Simulation summary

wurtzite GaP (P63mc), Co substituting for Ga, 1 in 18 | DFT-HSE06 | calculated gap between filled and empty levels: 0.000 eV | net spin moment of the cell: 2 μB | largest spin moment on one atom: 2.180 μB
InGa3P3Sb (P3m1), Mg substituting for Ga (next to 1 P and 3 Sb), 1 in 12 | optPBE-vdW (remark: doubtful: the moment doesn't fit the electron count, so bands are partly filled on this k-mesh) | calculated gap between filled and empty levels: 0.000 eV